Simulation summary

amorphous In-Ga-O with In:Ga = 1:2, Ga atom (bonded to 5 O; to 4 O without the defect; 2.97 Å from the defect) at an O vacancy with one H 3.6 Å away (charge -1; as H on metal; the missing O was bonded to 1 In and 2 Ga; the metals nearest to the vacant site are In at 1.5 Å, Ga at 1.7 Å, In at 2.5 Å, Ga at 3.0 Å and Ga at 3.3 Å) by LAK on r²SCAN geometries (remark: such values missed their lab check; a learned potential made the glass; metals trap two of the electrons, and in HSE06 such forms are almost never as stable as charge +1) => ⁷¹Ga QCC (C_Q) -20.7 MHz
zinc-blende gallium phosphide, rhenium on the gallium site, lowest-energy configuration for each charge state by HSE06 (remark: not checked against measurements) => trap level E_t − E_v (+1/0) 0.39 eV, pressure dependence of the (+1/0) level above E_V, d(E_T − E_V)/dP -15 meV/GPa, d(E_C − E_T)/dp, +1/0 level -5 meV/GPa
ruthenium (P6_3/mmc, hexagonal), random substitution of ruthenium by rhodium, 6.2 defects per 100 lattice sites, static lattice, directionally averaged by r²SCAN + Kubo-Greenwood on PBEsol geometries => electrical resistivity in the T → 0 limit 2.7 μΩ cm, ρ_res/c (c = defect concentration) 0.43 μΩ cm per % of sites
tantalum nitride (Fm-3m, cubic), suspended 0.42 nm diameter [110]-oriented nanowire, Ta2N2 per period, 4 atoms in total by r2SCAN (remark: magnetic here, unlike the bulk, perhaps spuriously; another spin state competes; another spin state is nearly tied, and may conduct very differently) => density of states at the Fermi level 0.275 states/(eV atom)
wurtzite gallium nitride (P6_3mc, hexagonal), scandium on the gallium site neighboring fluorine on the nitrogen site, μ_tot(q = +1) = 1 μB, μ_tot(q = 0) = 0 μB by r2SCAN (remark: one charge is never the lowest (negative U); it has rearranged away from the named sites; such barriers missed their lab check, and real ones can be far lower) => electron capture barrier E_b (classical, CCD, initial charge state q = +1) 0.06 eV, activation barrier for capture of an electron at charge +1, Marcus model 0.07 eV, classical hole capture barrier at charge 0 from the configuration coordinate diagram 0.10 eV, non-radiative hole-capture barrier by Marcus theory, starting from charge state 0 0.16 eV
the reaction Hf(CH3O)(MeCp)(CH3)* → Hf(CH3O)(MeCp)* + CH3* on Si-terminated HfSi(210) (axes b < c < a) by harmonic transition-state theory on rev-vdW-DF2 (remark: this method missed its lab check on barriers) => lg(k_fwd/s⁻¹) at 200 °C 3.5, lg(k_fwd/s⁻¹) at 300 °C 5.1, lg(k_fwd/s⁻¹) at 400 °C 6.3, log10 of the reverse rate constant in s⁻¹ at 300 °C, per site at unit coverages 9.7
bilayer of α-In2Se3-type Al2Te3 (fourfold side down) on α-In2Se3-type Al2Te3 (fourfold side up) in AcBbA BaAcB stacking, stacking order: bottom → top, anions: uppercase by r²SCAN+rVV10 (remark: not checked against measurements) => VBM vs. upper vacuum level (at 0.26 of Γ→M) -5.856 eV, layer-resolved VBM weight (layer 1, numbered bottom to top) 50 %, layer-resolved VBM weight (layer 2, numbered bottom to top) 50 %, conduction-band minimum E_CBM at fractional position 0.91 along Γ→M, with the vacuum level above set to zero -4.812 eV, layer 1 contribution to the CBM (layers counted from the bottom) 50 %, layer 2 contribution to the CBM (layers counted from the bottom) 50 %
AlCl2* + CuCl* → AlCl3* + Cu* on Al/Cu-terminated θ-CuAl2(101) by rev-vdW-DF2 (remark: this method puts whole depositions too far uphill) => reaction energy with each species adsorbed separately -0.18 eV